Computed values

| formula | system | method | remark | total in-plane IR intensity per cell (both components added) [km/mol] |
|---|---|---|---|---|
| (101)-oriented alpha-cristobalite SiO2 with 4.9 Q3 Si-OH surface sites per nm² | band of the O-H stretch of weakly hydrogen-bonded OH bonded to Si (the higher in wavenumber of 2 such; 2 modes per cell) at the reacting site before the step Hf-O-H* + HfCl4 → Hf-O-HfCl3* + HCl (earlier: HfCl4 binds at O-H and loses Cl as HCl, then H2O replaces the grafted group's Cl with OH, releasing HCl (three times)), 1.6 nm² cell | PBEsol | not checked against measurements; rough, from few k-points | 670 |